DFT (PBEsol) predicts that Y2ScInN4 (Pmm2) (remark: without LO-TO splitting) has a top optical phonon of 591 cm-1.
MACE-MPA-0 (machine-learned potential) predicts that PbAl2ZrO6 (P-3m1) (remark: without LO-TO splitting) has a top optical phonon of 837 cm-1.
PET-OMat-S (machine-learned potential) predicts that Pd5Ni (P4/mmm) (remark: without LO-TO splitting) has a top optical phonon of 231 cm-1.
DFT (PBEsol) gives V2NiCu (P4/mmm) (remark: without LO-TO splitting) a top optical phonon of 287 cm-1.
DFT (PBEsol) gives Sc2SbSe (Pmmn) (remark: without LO-TO splitting) a top optical phonon of 274 cm-1.
PET-MAD-S 1.6 (machine-learned potential) gives CaVB4 (P6/mmm) (remark: without LO-TO splitting) a top optical phonon of 766 cm-1.
MACE-MPA-0 (machine-learned potential) gives Ta2RuPt (I4/mmm) (remark: without LO-TO splitting) a top optical phonon of 190 cm-1.
DFT (PBEsol) predicts that Mg3Y3Ir2Au (P-62m) (remark: without LO-TO splitting) has a top optical phonon of 306 cm-1.
DFT (PBEsol) predicts that Ca2Au2PSb (P3m1) (remark: without LO-TO splitting) has a top optical phonon of 214 cm-1.
rVV10 gives HfZr4Se10 (C2/m) (remark: without LO-TO splitting) a top optical phonon of 235 cm-1.
DFT (PBEsol) predicts that Ni2AgCuIn8 (P422) (remark: without LO-TO splitting) has a top optical phonon of 200 cm-1.
SevenNet-0 (machine-learned potential) gives Li2NbO3 (C2/m) (remark: without LO-TO splitting) a top optical phonon of 630 cm-1.
DFT (PBEsol) gives Sr2InSn (P21/m) (remark: without LO-TO splitting) a top optical phonon of 144 cm-1.
EAM (force field) gives Ta4Co5 (I4/mmm) (remark: without LO-TO splitting) a top optical phonon of 254 cm-1.
SevenNet-l3i5 (machine-learned potential) gives Ba4SiGe (R-3m) (remark: without LO-TO splitting) a top optical phonon of 110 cm-1.
PET-MAD-S 1.6 (machine-learned potential) gives HfZrPd4In2 (P-6m2) (remark: without LO-TO splitting) a top optical phonon of 204 cm-1.